Simulation summary

| crystal | space group | system | method | remark | result |
|---|---|---|---|---|---|
| α-quartz SiO2 | P3221 | vacancy of O next to a vacancy of Si, charge +1, spin 1/2, about C1 symmetry, nucleus: O with 2 Si at 1.58 to 1.62 Å, 2.39 Å from the atom with the most spin | PBEsol on HSE06 geometries | this charge is never the stable one | ¹⁷O isotropic hyperfine coupling constant -6.65 MHz; anisotropic ¹⁷O hyperfine coupling constant b (A∥ = a + 2b) -10.6 MHz; e²qQ/h for ¹⁷O -4.46 MHz; atomic spin population (Voronoi partitioning) 0.061 electrons |
| baddeleyite-type hafnium dioxide | - | interstitial gold (Au_i), charge +2, spin 1/2, about Ci symmetry, nucleus: O with 1 Au at 2.10 Å and 3 Hf at 2.18 to 2.21 Å, 2.1 Å from the atom with the most spin, mean of 2 alike | r2SCAN on HSE06 geometries | this charge is never the stable one; in a test radical the isotropic part was over 25% off the all-electron value | ¹⁷O isotropic hyperfine coupling constant -57.4 MHz; anisotropic ¹⁷O hyperfine coupling constant b (A∥ = a + 2b) -23.9 MHz |